r²SCAN predicts that Mo1 W5 [No. 65] has a C44 of 144 GPa, a C55 of 144 GPa and a C66 of 175 GPa.
r²SCAN gives Eu3 Pd2 [No. 148] a C15 of -0.5 GPa.
r²SCAN gives Al4 Au3 Ca2 Si2 [No. 65] a C11 of 120 GPa, a C12 of 90.0 GPa, a C13 of 65.2 GPa, a C22 of 168 GPa, a C23 of 59.6 GPa and a C33 of 132 GPa.
r2SCAN+rVV10 predicts that C6 F5 O1 Tl1 [No. 2] has a C11 of 24.8 GPa, a C12 of 14.7 GPa, a C13 of 14.1 GPa, a C22 of 33.3 GPa, a C23 of 12.5 GPa and a C33 of 28.6 GPa.
r²SCAN gives Ba1 Cu2 Ga1 [No. 194] a C11 of 127 GPa, a C12 of 47.4 GPa, a C13 of 18.3 GPa, a C33 of 94.1 GPa and a C44 of 7.8 GPa.
r²SCAN gives Hf1 Mg4 Sc5 [No. 123] a C11 of 105 GPa, a C12 of 10.8 GPa, a C13 of 48.9 GPa, a C33 of 65.4 GPa, a C44 of 58.6 GPa and a C66 of 19.1 GPa.
r²SCAN gives BaBiO(AsO4) [P-1] a C11 of 57.2 GPa, a C12 of 26.4 GPa, a C13 of 22.1 GPa, a C22 of 98.8 GPa, a C23 of 16.1 GPa and a C33 of 70.4 GPa.
r2SCAN+rVV10 predicts that C₈H₈O₄F₂ [No. 2] has a C11 of 31.7 GPa, a C12 of 14.1 GPa, a C13 of 13.3 GPa, a C22 of 40.1 GPa, a C23 of 7.0 GPa and a C33 of 23.1 GPa.
r²SCAN gives Ag2 Au3 Pd3 [No. 71] a C44 of 57.5 GPa, a C55 of 66.6 GPa and a C66 of 66.1 GPa.
r2SCAN+rVV10 predicts that Sc2Te3 [R-3] has a C11 of 77.7 GPa, a C12 of 22.0 GPa, a C13 of 25.8 GPa, a C33 of 75.0 GPa, a C44 of 30.7 GPa and a C14 of -0.8 GPa.
r²SCAN gives Hf4GaAlN2 [P-6m2] a C11 of 319 GPa, a C12 of 84.9 GPa, a C13 of 108 GPa, a C33 of 282 GPa and a C44 of 129 GPa.
r²SCAN gives CaCo4Sn2Ge4 [I-42m] a C11 of 244 GPa, a C12 of 48.4 GPa, a C13 of 79.0 GPa, a C33 of 227 GPa, a C44 of 80.9 GPa and a C66 of 41.4 GPa.
r2SCAN+rVV10 predicts that GeSiTe3 [P-31m] has a C11 of 75.3 GPa, a C12 of 32.0 GPa, a C13 of 13.8 GPa, a C33 of 35.2 GPa, a C44 of 7.1 GPa and a C15 of 4.0 GPa.
r2SCAN+rVV10 predicts that Ba7 Sb1 Se5 [No. 63] has a C44 of 14.6 GPa, a C55 of 19.4 GPa and a C66 of 29.1 GPa.
r²SCAN gives Ag6 F12 V1 [No. 148] a C15 of -0.8 GPa.
r2SCAN+rVV10 predicts that C16H14CoN4O2S2 [P-1] has a C24 of -6.7 GPa, a C25 of -3.2 GPa, a C26 of 4.9 GPa, a C34 of -1.8 GPa, a C35 of -0.8 GPa and a C36 of 0.8 GPa.
r²SCAN gives Co3 Si4 [No. 12] a C44 of 99.8 GPa, a C55 of 65.4 GPa, a C66 of 65.5 GPa, a C15 of -22.3 GPa, a C25 of 0.7 GPa and a C35 of -19.5 GPa.
r²SCAN gives BaZn3 [Cmcm] a C11 of 87.0 GPa, a C12 of 26.4 GPa, a C13 of 26.8 GPa, a C22 of 73.8 GPa, a C23 of 18.9 GPa and a C33 of 84.0 GPa.
r²SCAN gives Ir2 Mg6 Pd1 [No. 164] a C11 of 174 GPa, a C12 of 74.5 GPa, a C13 of 40.2 GPa, a C33 of 178 GPa, a C44 of 38.9 GPa and a C14 of -18.3 GPa.
r²SCAN gives Mg1 O1 Sc4 [No. 15] a C44 of 43.8 GPa, a C55 of 38.8 GPa, a C66 of 29.9 GPa, a C15 of -9.9 GPa, a C25 of 7.0 GPa and a C35 of -7.7 GPa.
r²SCAN predicts that Ir4Ge3Si [Pm] has a C44 of 81.8 GPa, a C55 of 78.7 GPa, a C66 of 93.7 GPa, a C15 of -7.0 GPa, a C25 of -2.0 GPa and a C35 of 4.5 GPa.
r²SCAN predicts that Ni4 Sc3 Zn2 [No. 12] has a C11 of 137 GPa, a C12 of 84.4 GPa, a C13 of 80.4 GPa, a C22 of 199 GPa, a C23 of 98.3 GPa and a C33 of 168 GPa.
r²SCAN predicts that Ca1 O8 P2 Pd1 [No. 147] has a C15 of -4.5 GPa.
r2SCAN+rVV10 gives Au2 Ba2 Bi3 [No. 12] a C11 of 85.0 GPa, a C12 of 37.1 GPa, a C13 of 34.3 GPa, a C22 of 67.9 GPa, a C23 of 38.2 GPa and a C33 of 81.6 GPa.